First-principles data

At the PBE level, the (010) surface of AgTlSe (Pnma) (9.4 Å film) shows a mean distance to the nearest neighbour of 2.776 Å, a distance between the film's outermost nuclei of 7.621 Å and a shortest distance between two atoms of 2.511 Å. According to LDA, an AgTcO<sub>4</sub>(001) slab (I4<sub>1</sub>/a, #88) (5.5 Å film) has an electron affinity of 5.99 eV. According to r2SCAN, the (010) surface of AgAlO2 (Pna21) (6.9 Å film) has an electron affinity of 4.72 eV. At the PBEsol level, a TaNb<sub>2</sub>CN<sub>2</sub>(001) slab (Immm, #71) (14.0 Å film) shows a density of states within about 0.2 eV of the Fermi level of 0.459 states/eV per atom. According to PBE, a MgZn<sub>2</sub>O<sub>3</sub>(010) slab (Imm2, #44) (14.5 Å film) has an electron affinity of 4.49 eV. According to PBE, a neutral Se-on-Sn antisite in HfSnS2Se2 (Pm) (24-atom cell, from the pure elements) (remark: doubtful: it includes the strain energy of another functional's geometry) has a formation energy of 1.07 eV. At the PBEsol level, a Ti<sub>2</sub>NbAl<sub>3</sub>(10-10) slab (P-3m1, #164) (7.8 Å film) shows a work function of 4.10 eV. At the PBE level, the (010) surface of Hf2Ta3C5 (Immm) (9.0 Å film) shows a density of states within about 0.2 eV of the Fermi level of 0.218 states/eV per atom. At the MACE-MPA-0 (machine-learned potential) level, ScIn3O6 (Pc) shows a volume of 12.5 Å³ per atom. According to PBE+D3(BJ), a sheet of InSbSeTe<sub>2</sub> (R3m, #160) (3 layers) has a cleavage energy of 0.49 J/m². At the SevenNet-0+D3(BJ) (machine-learned potential) level, a BPS<sub>4</sub>(100) slab (I-4, #82) (10.6 Å film) shows a surface energy of 0.57 J/m². According to PBEsol, an ilmenite KSbO<sub>3</sub>(10-11) slab (13.6 Å film) has an electron affinity of 2.31 eV.